Computed values

Cu2BeSiTe4 (I-4), temperature: 600, bands: hse06, carriers: holes, doping: 19 by AMSET without the carriers' screening of phonons (r2SCAN's bands fitted to HSE06's, with spin-orbit coupling) -> Seebeck coefficient with 10¹⁹ holes per cm³ at 600 K by AMSET 342 μV/K, peak power factor with holes at 600 K by AMSET 35.4 μW/(cm K²), peak power factor with holes at 600 K by AMSET along the best axis 36.0 μW/(cm K²), ratio of the best axis's peak power factor with holes at 600 K by AMSET to the worst axis's at that doping 1.1, peak figure of merit with holes at 600 K for an assumed lattice 1.11
Ge3TeSe2 (P3m1) by AMSET without the carriers' screening of phonons (r2SCAN's bands fitted to HSE06's, with spin-orbit coupling) -> Seebeck coefficient with 10¹⁹ holes per cm³ at 600 K by AMSET 365 μV/K, rate at which polar phonons scatter holes in the pure crystal at 600 K 64.6 per ps, share of polar phonons in the pure crystal's scattering of holes at 600 K 66 %
Bi3AsSe3 (P21/m) by AMSET without the carriers' screening of phonons (r2SCAN's bands fitted to HSE06's, with spin-orbit coupling) -> Seebeck coefficient with 10¹⁹ holes per cm³ at 600 K by AMSET 238 μV/K, rate at which polar phonons scatter holes in the pure crystal at 600 K 144.6 per ps, share of polar phonons in the pure crystal's scattering of holes at 600 K 92 %, conductivity with 10¹⁹ holes per cm³ at 600 K by AMSET 37 S/cm
CuGa3P2Se2 (P-4m2), temperature: 600, bands: hse06, carriers: holes, doping: 19 by AMSET without the carriers' screening of phonons (r2SCAN's bands fitted to HSE06's, without spin-orbit coupling) -> Seebeck coefficient with 10¹⁹ holes per cm³ at 600 K by AMSET 446 μV/K, peak power factor with holes at 600 K by AMSET 25.6 μW/(cm K²), peak power factor with holes at 600 K by AMSET along the best axis 36.8 μW/(cm K²), ratio of the best axis's peak power factor with holes at 600 K by AMSET to the worst axis's at that doping 8.4, peak figure of merit with holes at 600 K for an assumed lattice 0.77
ZnInAsSe (Pmn21), temperature: 600, bands: hse06, carriers: holes, doping: 19 by AMSET without the carriers' screening of phonons (r2SCAN's bands fitted to HSE06's, with spin-orbit coupling) -> Seebeck coefficient with 10¹⁹ holes per cm³ at 600 K by AMSET 352 μV/K, peak power factor with holes at 600 K by AMSET 12.5 μW/(cm K²), peak power factor with holes at 600 K by AMSET along the best axis 28.8 μW/(cm K²), ratio of the best axis's peak power factor with holes at 600 K by AMSET to the worst axis's at that doping 23.0, peak figure of merit with holes at 600 K for an assumed lattice 0.59
Sc2GeTe4 (R-3m), temperature: 600, bands: hse06, carriers: holes, doping: 19 by AMSET without the carriers' screening of phonons (r2SCAN's bands fitted to HSE06's, with spin-orbit coupling) -> Seebeck coefficient with 10¹⁹ holes per cm³ at 600 K by AMSET 361 μV/K, peak power factor with holes at 600 K by AMSET 9.2 μW/(cm K²), peak power factor with holes at 600 K by AMSET along the best axis 13.6 μW/(cm K²), ratio of the best axis's peak power factor with holes at 600 K by AMSET to the worst axis's at that doping 14.7, peak figure of merit with holes at 600 K for an assumed lattice 0.42
ZrSnSe4 (Imm2), temperature: 600, bands: hse06, carriers: holes, doping: 19 by AMSET without the carriers' screening of phonons (r2SCAN's bands fitted to HSE06's, with spin-orbit coupling) -> Seebeck coefficient with 10¹⁹ holes per cm³ at 600 K by AMSET 396 μV/K, peak power factor with holes at 600 K by AMSET 9.1 μW/(cm K²), peak power factor with holes at 600 K by AMSET along the best axis 15.7 μW/(cm K²), ratio of the best axis's peak power factor with holes at 600 K by AMSET to the worst axis's at that doping 4.0, peak figure of merit with holes at 600 K for an assumed lattice 0.37
ZnSnSbP (Cc) by AMSET without the carriers' screening of phonons (r2SCAN's bands fitted to HSE06's, with spin-orbit coupling) -> Seebeck coefficient with 10¹⁹ holes per cm³ at 600 K by AMSET 287 μV/K, rate at which polar phonons scatter holes in the pure crystal at 600 K 22.1 per ps, share of polar phonons in the pure crystal's scattering of holes at 600 K 82 %
AlS (R3m) by AMSET without the carriers' screening of phonons (r2SCAN's bands fitted to HSE06's, with spin-orbit coupling) -> Seebeck coefficient with 10¹⁹ holes per cm³ at 600 K by AMSET 499 μV/K, rate at which polar phonons scatter holes in the pure crystal at 600 K 152.2 per ps
CuBSeS (Cc), temperature: 600, bands: hse06, carriers: holes, doping: 19 by AMSET without the carriers' screening of phonons (r2SCAN's bands fitted to HSE06's, with spin-orbit coupling) -> Seebeck coefficient with 10¹⁹ holes per cm³ at 600 K by AMSET 333 μV/K, peak power factor with holes at 600 K by AMSET 15.5 μW/(cm K²), peak power factor with holes at 600 K by AMSET along the best axis 29.2 μW/(cm K²), ratio of the best axis's peak power factor with holes at 600 K by AMSET to the worst axis's at that doping 6.7, peak figure of merit with holes at 600 K for an assumed lattice 0.66
Zn2SiSe4 (I-4), temperature: 600, bands: hse06, carriers: holes, doping: 19 by AMSET without the carriers' screening of phonons (r2SCAN's bands fitted to HSE06's, with spin-orbit coupling) -> Seebeck coefficient with 10¹⁹ holes per cm³ at 600 K by AMSET 445 μV/K, peak power factor with holes at 600 K by AMSET 14.5 μW/(cm K²), peak power factor with holes at 600 K by AMSET along the best axis 17.3 μW/(cm K²), ratio of the best axis's peak power factor with holes at 600 K by AMSET to the worst axis's at that doping 1.9, peak figure of merit with holes at 600 K for an assumed lattice 0.52
ScB3O6 (C2) by AMSET without the carriers' screening of phonons (r2SCAN's bands fitted to HSE06's, with spin-orbit coupling) -> Seebeck coefficient with 10¹⁹ holes per cm³ at 600 K by AMSET 457 μV/K, rate at which polar phonons scatter holes in the pure crystal at 600 K 617.6 per ps, share of polar phonons in the pure crystal's scattering of holes at 600 K 86 %, ratio of the best axis's peak power factor with holes at 600 K by AMSET to the worst axis's at that doping 2.4, conductivity with 10¹⁹ holes per cm³ at 600 K by AMSET 1 S/cm
Bi2PdO4 (P4/ncc) by AMSET without the carriers' screening of phonons (r2SCAN's bands fitted to HSE06's, with spin-orbit coupling) -> Seebeck coefficient with 10¹⁹ holes per cm³ at 600 K by AMSET 534 μV/K, rate at which polar phonons scatter holes in the pure crystal at 600 K 401.4 per ps, conductivity with 10¹⁹ holes per cm³ at 600 K by AMSET 5 S/cm
Sb2SeS2 (R-3m) by AMSET without the carriers' screening of phonons (r2SCAN's bands fitted to HSE06's, with spin-orbit coupling) -> Seebeck coefficient with 10¹⁹ holes per cm³ at 600 K by AMSET 385 μV/K, rate at which polar phonons scatter holes in the pure crystal at 600 K 138.0 per ps
Rb2GeS3 (C2/m), temperature: 600, bands: hse06, carriers: holes, doping: 19 by AMSET without the carriers' screening of phonons (r2SCAN's bands fitted to HSE06's, with spin-orbit coupling) -> Seebeck coefficient with 10¹⁹ holes per cm³ at 600 K by AMSET 552 μV/K, peak power factor with holes at 600 K by AMSET 0.4 μW/(cm K²), peak power factor with holes at 600 K by AMSET along the best axis 0.7 μW/(cm K²), ratio of the best axis's peak power factor with holes at 600 K by AMSET to the worst axis's at that doping 3.9, peak figure of merit with holes at 600 K for an assumed lattice 0.02
Ga4GeSb2Te (I-4), temperature: 600, bands: hse06, carriers: holes, doping: 19 by AMSET without the carriers' screening of phonons (r2SCAN's bands fitted to HSE06's, with spin-orbit coupling) -> Seebeck coefficient with 10¹⁹ holes per cm³ at 600 K by AMSET 327 μV/K, peak power factor with holes at 600 K by AMSET 41.7 μW/(cm K²), peak power factor with holes at 600 K by AMSET along the best axis 42.5 μW/(cm K²), ratio of the best axis's peak power factor with holes at 600 K by AMSET to the worst axis's at that doping 1.1, peak figure of merit with holes at 600 K for an assumed lattice 1.19
aluminium monoselenide (P63/mmc), temperature: 600, bands: hse06, carriers: holes, doping: 19 by AMSET without the carriers' screening of phonons (r2SCAN's bands fitted to HSE06's, with spin-orbit coupling) -> Seebeck coefficient with 10¹⁹ holes per cm³ at 600 K by AMSET 396 μV/K, peak power factor with holes at 600 K by AMSET 7.6 μW/(cm K²), peak power factor with holes at 600 K by AMSET along the best axis 16.0 μW/(cm K²), ratio of the best axis's peak power factor with holes at 600 K by AMSET to the worst axis's at that doping 4.9, peak figure of merit with holes at 600 K for an assumed lattice 0.39
ZnSnAsP (I212121) by AMSET without the carriers' screening of phonons (r2SCAN's bands fitted to HSE06's, with spin-orbit coupling) -> Seebeck coefficient with 10¹⁹ holes per cm³ at 600 K by AMSET 377 μV/K, rate at which polar phonons scatter holes in the pure crystal at 600 K 30.8 per ps, share of polar phonons in the pure crystal's scattering of holes at 600 K 89 %
AgZnGaTe3 (Cm) by AMSET without the carriers' screening of phonons (r2SCAN's bands fitted to HSE06's, with spin-orbit coupling) -> Seebeck coefficient with 10¹⁹ holes per cm³ at 600 K by AMSET 335 μV/K, rate at which polar phonons scatter holes in the pure crystal at 600 K 70.7 per ps
Mg2HgZn2Se5 (Cmc21), temperature: 600, bands: hse06, carriers: holes, doping: 19 by AMSET without the carriers' screening of phonons (r2SCAN's bands fitted to HSE06's, with spin-orbit coupling) -> Seebeck coefficient with 10¹⁹ holes per cm³ at 600 K by AMSET 448 μV/K, peak power factor with holes at 600 K by AMSET 5.4 μW/(cm K²), peak power factor with holes at 600 K by AMSET along the best axis 7.5 μW/(cm K²), ratio of the best axis's peak power factor with holes at 600 K by AMSET to the worst axis's at that doping 3.9, peak figure of merit with holes at 600 K for an assumed lattice 0.27
PbSb2Te4 (R-3m) by AMSET without the carriers' screening of phonons (r2SCAN's bands fitted to HSE06's, with spin-orbit coupling) -> Seebeck coefficient with 10¹⁹ holes per cm³ at 600 K by AMSET 252 μV/K, rate at which polar phonons scatter holes in the pure crystal at 600 K 72.1 per ps
Sr2AuSb (Fm-3m) by AMSET without the carriers' screening of phonons (r2SCAN's bands fitted to HSE06's, with spin-orbit coupling) -> Seebeck coefficient with 10¹⁹ holes per cm³ at 600 K by AMSET 351 μV/K, rate at which polar phonons scatter holes in the pure crystal at 600 K 48.4 per ps, share of polar phonons in the pure crystal's scattering of holes at 600 K 90 %, conductivity with 10¹⁹ holes per cm³ at 600 K by AMSET 243 S/cm
Bi2Sb2Te3Se3 (R3m) by AMSET without the carriers' screening of phonons (r2SCAN's bands fitted to HSE06's, with spin-orbit coupling) -> Seebeck coefficient with 10¹⁹ holes per cm³ at 600 K by AMSET 289 μV/K, rate at which polar phonons scatter holes in the pure crystal at 600 K 86.3 per ps
tetradymite-type Bi2Te2Se (R-3m) by AMSET without the carriers' screening of phonons (r2SCAN's bands fitted to HSE06's, with spin-orbit coupling) -> Seebeck coefficient with 10¹⁹ holes per cm³ at 600 K by AMSET 170 μV/K, rate at which polar phonons scatter holes in the pure crystal at 600 K 139.4 per ps, share of polar phonons in the pure crystal's scattering of holes at 600 K 83 %, conductivity with 10¹⁹ holes per cm³ at 600 K by AMSET 61 S/cm
chalcopyrite CuGaTe2 (I-42d), temperature: 600, bands: hse06, carriers: holes, doping: 19 by AMSET without the carriers' screening of phonons (r2SCAN's bands fitted to HSE06's, with spin-orbit coupling) -> Seebeck coefficient with 10¹⁹ holes per cm³ at 600 K by AMSET 346 μV/K, peak power factor with holes at 600 K by AMSET 29.3 μW/(cm K²), peak power factor with holes at 600 K by AMSET along the best axis 30.1 μW/(cm K²), ratio of the best axis's peak power factor with holes at 600 K by AMSET to the worst axis's at that doping 1.1, peak figure of merit with holes at 600 K for an assumed lattice 0.96
Cu2SiSe3 (Cc), temperature: 600, bands: hse06, carriers: holes, doping: 19 by AMSET without the carriers' screening of phonons (r2SCAN's bands fitted to HSE06's, with spin-orbit coupling) -> Seebeck coefficient with 10¹⁹ holes per cm³ at 600 K by AMSET 422 μV/K, peak power factor with holes at 600 K by AMSET along the best axis 50.0 μW/(cm K²), ratio of the best axis's peak power factor with holes at 600 K by AMSET to the worst axis's at that doping 3.4
Mg3Te2Se (Cmc21), temperature: 600, bands: hse06, carriers: holes, doping: 19 by AMSET without the carriers' screening of phonons (r2SCAN's bands fitted to HSE06's, with spin-orbit coupling) -> Seebeck coefficient with 10¹⁹ holes per cm³ at 600 K by AMSET 470 μV/K, peak power factor with holes at 600 K by AMSET 5.1 μW/(cm K²), peak power factor with holes at 600 K by AMSET along the best axis 8.3 μW/(cm K²), ratio of the best axis's peak power factor with holes at 600 K by AMSET to the worst axis's at that doping 3.2, peak figure of merit with holes at 600 K for an assumed lattice 0.26
AgCuAl2S4 (I-4), temperature: 600, bands: hse06, carriers: holes, doping: 19 by AMSET without the carriers' screening of phonons (r2SCAN's bands fitted to HSE06's, with spin-orbit coupling) -> Seebeck coefficient with 10¹⁹ holes per cm³ at 600 K by AMSET 559 μV/K, peak power factor with holes at 600 K by AMSET 6.6 μW/(cm K²), peak power factor with holes at 600 K by AMSET along the best axis 6.8 μW/(cm K²), ratio of the best axis's peak power factor with holes at 600 K by AMSET to the worst axis's at that doping 1.1, peak figure of merit with holes at 600 K for an assumed lattice 0.33